Simulation summary

Formula; Space group; Method; Volume [Å³/atom]
monoclinic LiSbSe2; No. 8; r²SCAN; 24.4